BiCu3Se4 [I-42m]
functional: r2SCAN
remark: without scattering by electrons; metallic, and in good metals electrons carry most of the heat; the lattice part leaves out scattering by electrons, so may be too high
κe (Wiedemann–Franz, 300 K): 11.00 W/m-K
lattice thermal conductivity κa at 300 K from r2SCAN BTE calculations: 2.67 W/m-K
lattice thermal cond. κ_latt ∥ b (T = 300 K, r2SCAN, Boltzmann eq.): 2.67 W/m-K
c-axis lattice thermal conductivity at 300 K from the Boltzmann transport equation with r2SCAN: 1.91 W/m-K
r2SCAN-BTE orientationally averaged lattice thermal conductivity at 300 K in the isotopically pure limit: 2.43 W/m-K
κL along the highest-κ direction at 300 K (r2SCAN, BTE): 2.67 W/m-K

yttrium gallium nitride YGaN2 [Pna21]
functional: AMSET (on r²SCAN's bands)
electron mobility in the photodiode: 189.8 cm² V⁻¹ s⁻¹
μp in the photodiode: 4.0 cm² V⁻¹ s⁻¹